r2SCAN+D4 gives orthorhombic CaCd3O2S2 [No. 25] (remark: doubtful: it includes the strain energy of another functional's geometry) a ΔE_mix vs. Pmmn Ca2OS and Pmmn Cd2OS of -34.59 meV/atom.